Calculated properties

When Hf$_4$InSn intermetallic (Cmmm, no. 65) is calculated with DFT (PBEsol), the formation energy from the elements is -0.3 eV/atom.

When ScBi$_3$Ti$_2$O$_9$ (scandium bismuth titanium oxide) (C2/m, no. 12) is calculated with DFT (r2SCAN) (remark: doubtful: it includes the strain energy of another functional's geometry), the formation energy from the elements is -2.3 eV/atom.

When Ag$_2$CdGeS$_3$Te (Pc, no. 7) is calculated with DFT (r2SCAN), the formation energy from the elements is -0.4 eV/atom.

When Ga$_2$AlP$_2$As (I4/mmm, no. 139) is calculated with PET-OMAD-S (machine-learned potential), the formation energy from the elements is -0.1 eV/atom.